DFT results

At the HSE06//r²SCAN+rVV10 level, a restructured, hydroxylated tetragonal-phase SrTiO$_3$(001) slab, SrO-terminated, with OH bridging pairs of Sr and lattice OH, 0.8 OH per square nanometre swapped for Cl (1.21 nm² slab cell) shows a ΔE$_{vac}$ vs. the unmodified surface (referenced to the potential deep in the slab) of 0.73 eV.

At the DD-r²SCAN level, a vacant O site complexed with Li on the Be site (Va$_{\mathrm{O}}$–Li$_{\mathrm{Be}}$) in alpha-BeO (energetically preferred configuration in each charge state) (remark: not checked against measurements) shows a donor level (+1/0) above E$_v$ of 5.68 eV, a pressure coefficient of ε(+1/0) − E$_V$ of -17 meV/GPa and a ∂(E$_{CBM}$ − ε(+1/0))/∂P of 68 meV/GPa.